Task: estimate the r2SCAN meta-GGA result for F on O's site in amorphous SrTiO3 (mean over sites) (remark: the same calculation in HSE06 failed its lab check; a learned potential made the glass).
Answer: charge-state transition level (0/+) referenced to the VBM 3.23 eV, charge-state transition level (-/0) referenced to the VBM 3.36 eV and charge-state transition level (-/+) referenced to the VBM 3.30 eV